According to r²SCAN+rVV10, the reaction SiCl4(g) → SiCl3* + Cl* (dissociative adsorption) at the two atoms of one dimer (bare Si and bare Si) on otherwise H-covered 3C-SiC(001)-2×1 (1.52 nm² cell) has a length of the new Si-Si bond in the product of 2.43 Å and a length of the new Cl-Si bond in the product of 2.06 Å.
At the r²SCAN+rVV10 level, the reaction Si(SiH3)4(g) → Si(SiH3)3* + SiH3* (dissociative adsorption; Si(SiH3)3 goes to the Si adatom and SiH3 to the Si rest atom) at an adatom and the nearest rest atom (bare Si and bare Si) on clean Si(111)-(2×2) with adatoms (1.54 nm² simulation cell) shows a length of the new Si-Si bond in the product (shorter of two) of 2.34 Å and a length of the new Si-Si bond in the product (longer of two) of 2.35 Å.